Calculated properties

rev-vdW-DF2 on r²SCAN+rVV10 geometries run on a-Si:H with 10 at.% H (H12Si108 model), reaction Si-Si + H2O → Si-OH + H-Si of one molecule with one Si-Si bond, attack on Si bonded to 4 Si at one representative 2.37 Å bond, displacing Si bonded to 4 Si at 90°, 96° and 116° to the breaking bond (remark: the same calculation in r2SCAN+rVV10 missed its lab check on reaction energies; a learned potential made the glass; some cells of the glass have a lower form) finished: ΔE_r with respect to the isolated gas molecule and the empty glass host (exothermic if < 0) = 0.14 eV
RPBE//rev-vdW-DF2 run on elementary step AlH(CH3)2* + TiI4* → AlH(CH3)2I* + TiI3* on Al-terminated Al3Ti(110) (remark: this method puts whole depositions too far uphill; a bond is so stretched that an adsorbate may be little more than its pieces) finished: reaction energy for separately adsorbed reactants and products = -0.05 eV
r²SCAN+rVV10 run on (100) surface of Si0.5Ge0.5 whose dimers each carry OH on silicon and H on germanium, on alternate sides of the row, etch step (*Ge)(*GeH)(*Si)Si(OH) + HF(g) + H2O(g) → (*Ge)(*GeH)SiF(OH) + *SiH + H2O(g) (HF breaking the Si-Si back bond, with H2O as the proton's relay), reactant geometry at Si: r(Si–O) = 1.66, r(Si–Si) = 2.36, r(Si–Ge) = 2.40 and 2.47 Å, scissile bond 2.36 Å, A_cell = 1.22 nm² (remark: not checked against measurements; one random arrangement of the alloy; other bonds change too) finished: ΣE(isolated products) − ΣE(isolated reactants) = -1.05 eV, energy change on forming the adsorbed products from the separated reactants = -1.55 eV, desorption energy E_des of the volatile product = 0.50 eV
r²SCAN+rVV10//rev-vdW-DF2 run on the reaction TiCl4* → TiCl3* + Cl* on Al-terminated γ-TiAl(110) (remark: this method puts whole depositions too far uphill; the energy of spin polarization is rev-vdW-DF2's; the slab's lower magnetic state isn't used) finished: reaction energy for separately adsorbed reactants and products = 0.56 eV
RPBE//rev-vdW-DF2 run on elementary step *SiO → *O + *Si on Ru(10-15) (remark: not checked against measurements) finished: reaction energy for separately adsorbed reactants and products = -0.27 eV
rev-vdW-DF2 run on reaction step from MoCl5* and AlH3* to AlH3Cl* and MoCl4* on the Mo(110) facet (remark: this method puts whole depositions too far uphill; a bond is so stretched that an adsorbate may be little more than its pieces) finished: reaction energy for separately adsorbed reactants and products = -0.85 eV
rev-vdW-DF2//r²SCAN+rVV10 run on amorphous SiO2 with 4.1×10¹⁴ OH/cm², reaction O-[C3H9Si]* + Hf(MeCp)2Me2 → O-Hf(MeCp)2Me* + [C3H9Si]Me (Hf(MeCp)2Me2 = dimethylbis(methylcyclopentadienyl)hafnium) at a full inhibitor layer of (dimethylamino)trimethylsilane (bound by SiMe3(NMe2) + H* → SiC3H9* + C2H7N; 2.8 per nm²), less one molecule per cell,, 1.45 nm² of surface per supercell (remark: not checked against measurements; one patch of a glass that a learned potential made; the slab has a lower form) finished: ΔE_rxn (separated reactants → adsorbed products) = -1.26 eV, ΔE_r for non-interacting reactants going to non-interacting products = -0.81 eV
optB88-vdW//rev-vdW-DF2 run on loss of one Cl atom from adsorbed TaCl3 to the surface, forming TaCl2* and Cl*, on Al-terminated Al3Ta(110) (remark: this method puts whole depositions too far uphill) finished: reaction energy for separately adsorbed reactants and products = 0.01 eV